Simulation summary

1. [Al(C9H6NO)(H2O)4]²⁺ in aqueous solution, octahedral, singlet, ligand bound by 1 phenolic O and 1 ring N; ligand, in any protonation state: 8-hydroxyquinolinate: B3LYP-D4/C-PCM with no outer waters phenolic O–Al bond distance 1.831 Å, d(Al–N_ring) 1.986 Å, min. Al–water bond length 1.914 Å, longest Al–water bond distance 1.957 Å